First-principles data

Calculations on IrRhSe₆ (space group #2) with DFT (r2SCAN) yield an interband ε2 (3 eV) of 17 and an interband ε2 (5 eV) of 7.0.
Calculations on Mg5NbRh6 (space group Cmmm) with DFT (r2SCAN) yield an interband ε2 (0.5 eV) of 63, an interband ε2 (0.75 eV) of 39, an interband ε2 (1 eV) of 24, an interband ε2 (1.25 eV) of 21, an interband ε2 (1.5 eV) of 21 and an interband ε2 (2 eV) of 21.